DFT results

r2SCAN+D3(BJ) gives a neutral In vacancy (V$_{In}$) (next to 4 P) in orthorhombic In$_{3}$Ga$_{3}$P$_{4}$As$_{2}$ in Pmm2, no. 25 (supercell size: 24 atoms) (remark: doubtful: the moment doesn't fit the electron count, so bands are partly filled on this k-mesh) a net μ$_{spin}$ per cell of 2.25 μ_B and a maximum local spin moment of 0.324 μ_B.